Calculated properties

the reaction AlH2(EtCp)* → AlH(EtCp)* + H* on Al-terminated NiAl(100) / rev-vdW-DF2 / Al-H distance in the transition state (breaking bond): 2.74 Å / magnitude of the transition state's imaginary frequency (rigid slab): 618 cm-1 / net Bader charge on the adsorbate in the transition state: -3.24 e / zero-point correction to the forward barrier: -0.09 eV